In experiments on ZrSiO4 (I41/amd), the band gap is 6.5 eV (body-centred tetragonal, approximate experimental value). ZrSiO4 [I41/amd] was studied in QSGW with the vertex, where its QP energy gap at the vertex-corrected QSGW level equals 8.11 eV and its vertex-corrected QSGW direct band gap equals 8.42 eV.
In experiments on O3Y2 (Ia-3), the band gap is 5.6 eV (approximate value). hexagonal O₃Y₂ [P-3m1, No. 164] was studied in QSGW with the vertex, where its QP energy gap at the vertex-corrected QSGW level equals 7.12 eV and its vertex-corrected QSGW direct band gap equals 7.27 eV.
AsB₂P [I-42d, No. 122] was studied in QSGW with the vertex, where its QP energy gap at the vertex-corrected QSGW level equals 2.12 eV and its vertex-corrected QSGW direct band gap equals 2.29 eV.
N₄SiSnZn₂ [Pc, No. 7] was studied in QSGW with the vertex, where its QP energy gap at the vertex-corrected QSGW level equals 3.59 eV and its vertex-corrected QSGW direct band gap equals 3.70 eV.